Calculated properties

[hybrid DFT (HSE06)] interstitial H near the interface of SiO2 on Si(001) (model 2), 0.4 Å into the Si from interface 2, bonded to 2 Si at charge +1, bonded to 1 Si at charge -1 (remark: one site in one model; its depth differs with its charge; this method missed its lab check): transition level above valence band of Si (+1/-1) = 0.86 eV, transition level below conduction band of Si (+1/-1) = 0.27 eV, transition level above valence band of amorphous SiO2 (+1/-1) = 4.59 eV, transition level below conduction band of amorphous SiO2 (+1/-1) = 2.88 eV